compound & space group & case & functional & remark & result \\
\hline
Ba3SrPBr5 & Imm2 & - & GGA-PBEsol & doubtful & directionally averaged hole effective mass (harmonic mean) 4.622 m0 \\
Li2Ba2PSb & P-6m2 & - & DFT-LDA & - & directionally averaged hole effective mass (harmonic mean) 0.288 m0 \\
trigonal Pb2GeBr6 & P-31m, #162 & sheet, 2 monolayers & r²SCAN+rVV10 & - & directionally averaged hole effective mass (harmonic mean) 2.666 m0 \\
monoclinic SnSe & P21/m, #11 & sheet, thickness 1 layer & GGA-PBEsol & doubtful: the cells may differ in a second way, such as a distortion that only some of them made, so their differences needn't come from the stated change & directionally averaged hole effective mass (harmonic mean) 0.096 m0 \\
Ba3Lu2O6 & I4/mmm & - & HISS+SOC & doubtful & directionally averaged hole effective mass (harmonic mean) 1.517 m0 \\
monoclinic Ag2AuGaF6 & C2/m, #12 & - & WC & doubtful & directionally averaged hole effective mass (harmonic mean) 2.224 m0 \\
monoclinic K4BiSb3S4Se4 & Cm, #8 & - & r²SCAN & doubtful & directionally averaged hole effective mass (harmonic mean) 1.097 m0 \\
monoclinic MgAl2SeS3 & Cm, #8 & - & GGA-PBEsol & doubtful & directionally averaged hole effective mass (harmonic mean) 1.190 m0 \\
HfNAt & Pmmn & sheet, 1 layer & SCAN+rVV10 & doubtful & directionally averaged hole effective mass (harmonic mean) 0.233 m0 \\
rhombohedral Sr2MgV2O8 & R-3m, #166 & - & MGGAC & doubtful & directionally averaged hole effective mass (harmonic mean) 1.928 m0 \\
orthorhombic BeZnS2 & Pna21, #33 & - & SCAN+rVV10 & - & directionally averaged hole effective mass (harmonic mean) 0.577 m0 \\
Cd4ZnSe3S2 & C2 & - & r²SCAN & - & directionally averaged hole effective mass (harmonic mean) 0.309 m0; Cd4ZnS5–Cd4ZnSe5 mixing energy (I-4 endmembers as reference) 3.244 meV atom⁻¹ \\
monoclinic Ba2Cu2O3 & C2/m, #12 & - & r²SCAN & doubtful & directionally averaged hole effective mass (harmonic mean) 3.946 m0 \\
tetragonal Zr3Ni4Bi2Sb2 & I-42m, #121 & - & GAM & - & directionally averaged hole effective mass (harmonic mean) 0.584 m0 \\
Tl4C2SeS5 & C2 & - & mBEEF & doubtful & directionally averaged hole effective mass (harmonic mean) 1.477 m0 \\
monoclinic Cs2CaZn2Se4 & C2/m, #12 & - & GGA-PBEsol & - & directionally averaged hole effective mass (harmonic mean) 0.575 m0; G_VRH 17.18 GPa; VRH Young's modulus 42.73 GPa; highest Γ-point phonon frequency of the simulation cell 238.7 1/cm; ν (Hill average) 0.243; v_L (polycrystal) 3.233 km/s \\
HfSiO4 & I41/amd & - & DFT-LDA & - & directionally averaged hole effective mass (harmonic mean) 2.275 m0 \\
monoclinic Cu2ZrS3 & C2/m, #12 & - & GGA-PBEsol & doubtful & directionally averaged hole effective mass (harmonic mean) 0.655 m0 \\
triclinic InGaSe2Te2 & P1, #1 & - & HSEsol & doubtful & directionally averaged hole effective mass (harmonic mean) 0.402 m0 \\
monoclinic Mg2Ge2SbAs3 & C2, #5 & - & GGA-PBEsol & - & directionally averaged hole effective mass (harmonic mean) 0.106 m0; MgGeAs2–MgGeSb2 mixing energy (I-42d endmembers as reference) 9.353 meV atom⁻¹ \\
monoclinic Cs2SrSn2Se4 & C2/m, #12 & - & revTPSS & doubtful & directionally averaged hole effective mass (harmonic mean) 0.590 m0 \\
tetragonal YTaO4 & I41/amd, #141 & - & r²SCAN & doubtful & directionally averaged hole effective mass (harmonic mean) 4.996 m0 \\
monoclinic Ba2SO5 & C2, #5 & - & DFT-LDA & - & directionally averaged hole effective mass (harmonic mean) 1.757 m0 \\
CsKMnCl4Br2 & I-4m2 & - & GGA-PBEsol & doubtful & directionally averaged hole effective mass (harmonic mean) 1.257 m0 \\